Computed values

At the DFT-r2SCAN level, orthorhombic La2AlGe3 in Imm2 shows a reflectance (450 nm) of 45 %, a reflectance (550 nm) of 44 %, a reflectance (633 nm) of 50 % and a reflectance (650 nm) of 52 %.